Within r2SCAN+rVV10, Ti-doped polar orthorhombic HfO2 (Pca2₁) with Ti on 6.25% of cation sites (ε_xx = ε_yy = -1% referred to the polar phase's (111) plane, this phase's own lowest-energy orientation, one SQS realization, Hf30Ti2O64) is found to have a cell volume divided by the number of cation sites of 32.41 Å3 and an average in-plane stress (positive = tensile, negative = compressive) of -4.4 GPa.
charge-compensated Ca-doped tetragonal ZrO2 (P42/nmc) with Ca on 6.25% of cation sites and vacancies on 3.12% of O sites (0 GPa, Zr30Ca2O62 quasirandom supercell, single configuration) was studied in r2SCAN+rVV10, where its cell volume divided by the number of cation sites equals 33.74 Å3.
Within r2SCAN+rVV10, w-GaN:Sc with Sc at 41.7% of cation sites ((0001) film, -3% biaxial strain, one Ga28Sc20N48 SQS, lowest-barrier unconstrained switching path found, 48 f.u.) is found to have a volume per cation site (TS) of 24.97 Å3, a c/a ratio at the saddle point of 1.707 and a calculated band gap E_g (at the transition state) of 2.86 eV.
Within r2SCAN+rVV10, yttrium-doped Hf0.5Zr0.5O2 in the polar Pca2_1 phase, Y on 12.5% of cation sites with compensating V_O on 3.12% of O sites ((111) film, 0% epitaxial strain, one Hf14Zr14Y4O62 SQS supercell) is found to have a cell volume divided by the number of cation sites of 34.26 Å3, a mean polar shift of the anions from ideal fluorite positions of 0.233 angstrom and an average in-plane stress (positive = tensile, negative = compressive) of 0.5 GPa.
Within r2SCAN+rVV10, (Zn, Si)-codoped w-AlN with Zn on 8.33% and Si on 8.33% of cation sites ((0001) thin film, in-plane biaxial strain -3%, one Al40Zn4Si4N48 quasirandom supercell, homogeneous ferroelectric switching along the path through the planar h-BN-like configuration) is found to have a volume per cation site (TS) of 18.84 Å3, a c/a ratio at the saddle point of 1.599 and a calculated band gap E_g (at the transition state) of 3.64 eV.
Ce-doped polar orthorhombic HfO2 (Pca2₁) with Ce on 6.25% of cation sites ((111) film, +1% epitaxial strain, one Hf30Ce2O64 SQS supercell) was studied in r2SCAN+rVV10, where its cell volume divided by the number of cation sites equals 34.03 Å3, its mean polar shift of the anions from ideal fluorite positions equals 0.271 angstrom and its average in-plane stress (positive = tensile, negative = compressive) equals 4.0 GPa.
Within r2SCAN+rVV10, non-polar orthorhombic (Pbcn) Hf0.5Zr0.5O2 with In on 6.25% of the cation sites and Ta on 6.25% of the cation sites (stress-free, one quasi-random Hf14Zr14In2Ta2O64 cell) is found to have a cell volume divided by the number of cation sites of 36.62 Å3.
Within r2SCAN+rVV10, polar Pca2₁ HfO2 with cation-site La and anion-site F fractions of 3.12% and 1.56% respectively (0 GPa, one Hf31LaO63F quasirandom supercell, spatially uniform +P to −P switching, tetragonal pathway) (remark: the tetragonal structure is distorted) is found to have a volume per cation site (TS) of 33.71 Å3 and a calculated band gap E_g (at the transition state) of 5.11 eV.
antipolar orthorhombic (Pbca) Hf0.5Zr0.5O2 with Gd on 12.5% of the cation sites and compensating vacancies on 3.12% of the O sites (stress-free, one quasi-random Hf14Zr14Gd4O62 cell) was studied in r2SCAN+rVV10, where its cell volume divided by the number of cation sites equals 34.30 Å3.
HfO2 in space group Pca2₁ (No. 29) ((101) film, in-plane biaxial strain +1%, best (lowest) unconstrained path found for reversing P in 32 f.u.) was studied in r2SCAN+rVV10, where its volume per cation site (TS) equals 33.36 Å3 and its calculated band gap E_g (at the transition state) equals 4.97 eV.
charge-compensated Y-doped tetragonal HfO2 (P42/nmc) with Y on 6.25% of cation sites and vacancies on 1.56% of O sites (ε_xx = ε_yy = +2% referred to the polar phase's (001) plane, this phase's own lowest-energy orientation, one SQS realization, Hf30Y2O63) was studied in r2SCAN+rVV10 (remark: the tetragonal cell is distorted, and is tetragonal only on average), where its cell volume divided by the number of cation sites equals 34.73 Å3 and its average in-plane stress (positive = tensile, negative = compressive) equals 3.6 GPa.
Within r2SCAN+rVV10, Hf0.5Zr0.5O2 (monoclinic, P21/c) (ε_xx = ε_yy = +3% referred to the polar phase's (111) plane, this phase's own lowest-energy orientation, one SQS realization, Hf16Zr16O64) is found to have a cell volume divided by the number of cation sites of 33.98 Å3 and an average in-plane stress (positive = tensile, negative = compressive) of 0.8 GPa.
Within r2SCAN+rVV10, polar Pca2₁ Hf0.5Zr0.5O2 with cation-site Nb and anion-site N fractions of 12.5% and 6.25% respectively (zero external stress, single Hf14Zr14Nb4O60N4 SQS cell, lowest-lying free (unconstrained) switching path found, 32-f.u. cell) is found to have a volume per cation site (TS) of 33.37 Å3 and a calculated band gap E_g (at the transition state) of 2.99 eV.
Within r2SCAN+rVV10, barium-doped ZrO2 in the polar Pca2_1 phase, Ba on 3.12% of cation sites with compensating V_O on 1.56% of O sites ((001) film, 0% epitaxial strain, one Zr31BaO63 SQS supercell) is found to have a cell volume divided by the number of cation sites of 34.22 Å3, a mean polar shift of the anions from ideal fluorite positions of 0.291 angstrom and an average in-plane stress (positive = tensile, negative = compressive) of 0.0 GPa.
Within r2SCAN+rVV10, charge-compensated Lu-doped tetragonal ZrO2 (P42/nmc) with Lu on 6.25% of cation sites and vacancies on 1.56% of O sites (ε_xx = ε_yy = 0% referred to the polar phase's (001) plane, this phase's own lowest-energy orientation, one SQS realization, Zr30Lu2O63) is found to have a cell volume divided by the number of cation sites of 34.01 Å3 and an average in-plane stress (positive = tensile, negative = compressive) of 2.1 GPa.
w-AlN:In with In at 41.7% of cation sites (fully relaxed, one Al28In20N48 SQS, uniform switching through the layered hexagonal (P6_3/mmc) structure) was studied in r2SCAN+rVV10, where its volume per cation site (TS) equals 23.67 Å3, its c/a ratio at the saddle point equals 1.316 and its calculated band gap E_g (at the transition state) equals 1.67 eV.
Within r2SCAN+rVV10, rock salt GaN with Ca on 16.7% of the cation sites and Hf on 16.7% of the cation sites (stress-free, one quasi-random Ga32Ca8Hf8N48 cell) is found to have a cell volume divided by the number of cation sites of 23.05 Å3.
cubic zinc-blende AlN with 16.7% of the cations substituted by Ca and 16.7% by Hf (0 GPa, Al32Ca8Hf8N48 quasirandom supercell, single configuration) was studied in r2SCAN+rVV10, where its cell volume divided by the number of cation sites equals 24.27 Å3.
Within r2SCAN+rVV10, charge-compensated Sr-doped tetragonal Hf0.5Zr0.5O2 (P42/nmc) with Sr on 3.12% of cation sites and vacancies on 1.56% of O sites (ε_xx = ε_yy = +2% referred to the polar phase's (111) plane, this phase's own lowest-energy orientation, one SQS realization, Zr16Hf15SrO63) (remark: the tetragonal cell is distorted, and is tetragonal only on average) is found to have a cell volume divided by the number of cation sites of 34.06 Å3 and an average in-plane stress (positive = tensile, negative = compressive) of 2.8 GPa.
Within r2SCAN+rVV10, antipolar orthorhombic (Pbca) Hf0.5Zr0.5O2 with Lu on 12.5% of the cation sites and Ta on 12.5% of the cation sites (stress-free, one quasi-random Hf12Zr12Lu4Ta4O64 cell) is found to have a cell volume divided by the number of cation sites of 33.27 Å3.
polar orthorhombic (Pca21) HfO2 with In on 12.5% of the cation sites and Ta on 12.5% of the cation sites (no applied stress, Hf24In4Ta4O64 quasirandom supercell (one configuration), homogeneous reversal via polar-spacer layer interchange) was studied in r2SCAN+rVV10, where its volume per cation site (TS) equals 34.87 Å3 and its calculated band gap E_g (at the transition state) equals 4.48 eV.
polar orthorhombic HfO2 (S.G. 29, Pca21), 1.56% O site vacancies, uncompensated (Hf32O63 cell at zero stress, coherent polarization reversal via the tetragonal structure) was studied in r2SCAN+rVV10, where its volume per cation site (TS) equals 33.09 Å3 and its calculated band gap E_g (at the transition state) equals 1.98 eV.
Within r2SCAN+rVV10, Si-doped tetragonal HfO2 (P42/nmc) with 6.25% of the cation sites substituted (ε_xx = ε_yy = +1% referred to the polar phase's (111) plane, this phase's own lowest-energy orientation, one SQS realization, Hf30Si2O64) (remark: the tetragonal cell is distorted, and is tetragonal only on average) is found to have a cell volume divided by the number of cation sites of 33.02 Å3 and an average in-plane stress (positive = tensile, negative = compressive) of -0.9 GPa.
Within r2SCAN+rVV10, calcium-doped HfO2 in the polar Pca2_1 phase, Ca on 3.12% of cation sites with compensating V_O on 1.56% of O sites (ε = -3% (biaxial), (001) film, Hf31CaO63 SQS supercell, uniform P reversal, spacer and polar layers trading places) is found to have a volume per cation site (TS) of 31.90 Å3 and a calculated band gap E_g (at the transition state) of 4.38 eV.